AlGaCl₄ (#14), sulfur atom occupying a chlorine lattice site (site 2 of 4), 1 in 16 by SCAN+rVV10 (remark: doubtful: it includes the strain energy of another functional's geometry) => substitution energy 2.11 eV
In₇P₆As (#44), silicon atom occupying an indium lattice site (site 3 of 4), 1 in 14 by PET-OMAD-S (machine-learned potential) => substitution energy 0.31 eV
ZnAg₃Sr₂ (#69), barium atom occupying a strontium lattice site (next to 8 Ag and 4 Zn), 1 in 12 by MACE-MPA-0 (machine-learned potential) => substitution energy 0.12 eV
CdMgSe₂ (#26), indium atom occupying a cadmium lattice site, 1 in 8 by DFT-r2SCAN => substitution energy 1.21 eV